First-principles data

1. YRuGa (Pnma): r2SCAN spin polarisation of the current, negative for the minority spin 0.0 %, lowest plasma frequency of any direction 2.56 eV, highest plasma frequency of any direction 3.57 eV, resistivity times mean free path 16.7 10⁻¹⁶ Ω m², resistivity times mean free path, along the best axis 12.9 10⁻¹⁶ Ω m², resistivity times mean free path, along the worst axis 24.7 10⁻¹⁶ Ω m²
2. tetragonal Cu$_5$LaOP (I4/mmm, no. 139): r2SCAN+rVV10 spin polarisation of the current, negative for the minority spin 0.0 %, root-mean-square Fermi velocity 6.56 10⁵ m/s, lowest plasma frequency of any direction 0.51 eV, resistivity times mean free path 21.7 10⁻¹⁶ Ω m², resistivity times mean free path, along the best axis 14.7 10⁻¹⁶ Ω m², resistivity times mean free path, along the worst axis 564.3 10⁻¹⁶ Ω m²